| compound | space group | system | method | remark | result |
|---|---|---|---|---|---|
| ZnSiAsP | I212121, #24 | - | r2SCAN's bands fitted to HSE06's (with spin-orbit coupling) | - | E_g of the adopted band structure in HSE06 with spin-orbit interaction 1.77 eV |
| YBi3Te6 | R3m | - | HSE06+D3 | - | atomic volume 32.4 Å³ per atom |
| Lu2(CN2)3 | R32, #155 | - | Meep, on r2SCAN with the gap of HSE06 | - | wire grid polariser extinction ratio (ER) at 193 nm 26.0 dB; WGP transmittance T at λ = 193 nm 33 % |
| V-phase Nb4Ni4Si7 | - | - | r2SCAN, Reuss's bound at 300 K | - | r2SCAN Reuss-averaged bulk modulus at 300 K 202.4 GPa |
| Y2MoTe3O12 | Pnma | (100) surface | r2SCAN+rVV10 | - | E_surf 0.32 J m⁻² |
| K2AlF5(111) surface | P4/mmm, #123 | - | r2SCAN | - | E_surf 0.37 J m⁻² |
| Y4ZnS3 | R-3m, #166 | - | r2SCAN | - | enthalpy of formation -1.78 eV/atom |
| Hf3NbC4 | R-3m, #166 | - | r2SCAN | - | net spin moment 0.00 μB/atom |
| ScGaO3 | Pna21 | - | r2SCAN+rVV10 | without LO-TO splitting | maximum zone-center phonon frequency (no LO-TO splitting) 790 1/cm |
| Sc3IrZn2(110) surface | Cmmm, #65 | - | r2SCAN | - | work function φ 3.26 eV |
| TlLa4Se3 | I4/mmm, #139 | - | PBEsol | - | enthalpy of formation -1.60 eV/atom |
| BaAl4O7 | C2/c | - | r2SCAN | - | static dielectric constant κ 7.5 |